{"compound": "diamond cubic Si", "system": "Ru_Si, global-minimum configuration found for each charge state", "method": "DD-r²SCAN", "elastic dipole P at charge 0, with P_ij = P δ_ij (positive for expansion of the host) [eV]": -1.7}